Calculated properties

ordered Ga0.625Al0.375Se0.875S0.125 [P3m1] by HSE06+D3 (remark: doubtful) → mean electron effective mass 0.27 electron masses
ordered InP0.75As0.25 [R3m] by r2SCAN meta-GGA → mean electron effective mass 0.05 electron masses
ordered Mg0.5Cd0.5TlF3 [P4/mmm] by r2SCAN meta-GGA → mean electron effective mass 0.48 electron masses
C7H8O2Se [P-1] by r²SCAN+D3(BJ) → mean electron effective mass 2.34 electron masses
As2SO2 [C2] by r²SCAN+D3(BJ) → mean electron effective mass 0.76 electron masses
KRhS2 [R3m] by r²SCAN+rVV10 → mean electron effective mass 0.44 electron masses
C10H16N2O3Se4 [C2/c] by r²SCAN+D3(BJ) → mean electron effective mass 5.10 electron masses
BScN2 [P-3m1] by r2SCAN meta-GGA → mean electron effective mass 0.86 electron masses
YRhH6 [R-3m] by DFT (PBEsol) → mean electron effective mass 0.51 electron masses
YOBr (yttrium oxybromide) [P4/nmm] by optB88-vdW → mean electron effective mass 0.69 electron masses
C14H12F12I2N2 [P-1] by DFT-LDA (remark: doubtful) → mean electron effective mass 1.76 electron masses
Lu3Cu3SeS5 [P31m], +1.5% shear, axes [1-100] and [11-20] by HSE06 hybrid DFT (remark: doubtful) → mean electron effective mass 0.74 electron masses
HgAl4As4S [R3m], in the unit cell of HgGa4As4S by r2SCAN meta-GGA → mean electron effective mass 0.16 electron masses
Sn6H14O5 [C2], under 3 GPa by HLE16 → mean electron effective mass 0.92 electron masses
LiScRhSb [F-43m] by HSE06 hybrid DFT → mean electron effective mass 0.41 electron masses
Al2S3 (aluminium sulfide) [Imm2] by r2SCAN meta-GGA → mean electron effective mass 0.41 electron masses